crystal & system & functional & calculated minimum direct band gap [eV] \\
\hline
AlGaSeS & free-standing 2D crystal, two layers, parallel, Se over Se & HISS & 3.299 \\